Computed values

[PET-MAD-S 1.6+D3(BJ) (machine-learned potential)] In5GaN6 (P31m): energy of mixing from InN and GaN in the P63mc structure = 14.51 meV/atom